Compound	Theory	Remark	Formation energy per atom of monolayer 2 relative to the unstrained bulk metal [eV]
epitaxial Nb film lattice-matched in plane to bare cubic TaN(100)	r²SCAN+rVV10	this method missed its lab check on wetting; depends on the slab's thickness, as the crystal is unstable; includes a change of the substrate itself; a soft, vacancy-free slab, unlike the real crystal	-0.02